DFT results

formula & case & functional & remark & result \\
\hline
thermal ALD of NiSi2 on Si-terminated NiSi2(111) using NiCl2, SiCl4 and H2 in sequence & doses: 10 Pa for 2 s then 100 Pa for 10 s then 100 Pa for 10 s, with 5 s purges & a mean-field microkinetic model on optB88-vdW//rev-vdW-DF2 (worse than guessing on published processes) & this model missed its lab check; growth from the precursor alone may be false; some by-products' volatility is assumed; saturation is unsure, as dense layers rebuild the surface; no growth of NiSi2; that may be false, as this functional puts deposition too far uphill; not yet steady & net Ni growth per cycle (200 °C) 0.023 atoms/nm²; net Si growth per cycle (200 °C) 0.00 atoms/nm² \\
thermal ALD of Ni2Si on Ni-terminated δ-Ni2Si(100) (axes b < a < c) from NiCp2, then Si3H8 & doses: 10 Pa for 2 s then 100 Pa for 10 s, with 5 s purges & a mean-field microkinetic model on rev-vdW-DF2 (worse than guessing on published processes) & this model missed its lab check; the model has no sink for the precursor's carbon, so any that stays limits growth; saturation is unsure, as dense layers rebuild the surface; no growth of Ni2Si, with solid C favoured; that may be false, as this functional puts deposition too far uphill & net Ni growth per cycle (300 °C) 0.00 atoms/nm²; net Si growth per cycle (300 °C) 0.00 atoms/nm²; net Ni growth per cycle (400 °C) 0.00 atoms/nm²; net Si growth per cycle (400 °C) 0.00 atoms/nm² \\
thermal ALD, film: NiSi, starting surface: NiSi(111), mixed Ni/Si termination, pulse sequence: NiCl2, SiH3Cl & doses: 10 Pa for 2 s then 100 Pa for 10 s, with 5 s purges & a mean-field microkinetic model on optB88-vdW//rev-vdW-DF2 (worse than guessing on published processes) & this model missed its lab check; growth from the precursor alone may be false; some by-products' volatility is assumed; self-limited growth, off the film's composition; not yet steady & net Ni growth per cycle (200 °C) 0.36 atoms/nm²; net Si growth per cycle (200 °C) 0.00 atoms/nm² \\